formula	space group	system	functional	remark	M_tot per cell [Bohr magnetons]	largest local spin magnetic moment μ_spin [Bohr magnetons]
Bi2Fe4O9	Pbam	O-site Cl (Cl_O) (site 1 of 4), on 1 of 18 sublattice sites	r2SCAN+rVV10	not the ground state	39	4.065
InMn2GaO6	R3	neutral vacant In site (Va_In), 40-atom supercell	TASK	-	29	3.930
Ga4Al4N7P	Pm	neutral vacant Ga site (Va_Ga) (site 4 of 4), 32-atom supercell	GGA-PBEsol	doubtful: the moment doesn't fit the electron count, so bands are partly filled on this k-mesh	1.457	0.486
Ta6NbVC4	P3m1	vanadium-site Cr (Cr_V), on 1 of 4 sublattice sites	r²SCAN	doubtful: the moment doesn't fit the electron count, so bands are partly filled on this k-mesh	1.287	1.828
Sc2ZnO4	R3m	neutral Zn-on-Sc antisite defect (Zn_Sc) (4-fold site), 28-atom supercell	TASK	-	0.998	0.117
delafossite copper aluminum oxide	R-3m	Cu-site Ir (Ir_Cu), on 1 of 16 sublattice sites	GGA-PBEsol	doubtful: the moment doesn't fit the electron count, so bands are partly filled on this k-mesh	1	0.519
Ba2LaNbO6	I4/m	neutral vacant La site (Va_La), 40-atom supercell	GGA-PBEsol	-	3	0.493
MgCr5Se8	I-4m2	Cr-site vanadium (4-fold site), on 1 of 10 sublattice sites	HSEsol	-	31	3.895